Simulation summary

## CaMnCoB$_{6}$ (Imm2)
DFT-r2SCAN results
average volume per atom: 8.9 Å³ per atom

## Tl$_{3}$Hf$_{2}$O$_{4}$F$_{3}$ (I4/mmm)
DFT-r2SCAN results
net magnetic moment μ: 0.00 μB/atom